InGaZnO4 (P2/m), N on O's site next to interstitial H, Ga and Zn ordered in rows, charge 0, on the O site with 2 Ga at 1.90 Å and 2 Zn at 1.99 to 2.34 Å, atom: O with 1 Ga at 1.99 Å and 3 In at 2.19 to 2.28 Å, 2.2 Å from the defect
functional: r²SCAN
ground-state partial charge on oxygen from Bader analysis: -1.30 e
O Bader charge variation ΔQ with respect to the perfect lattice: 0.00 e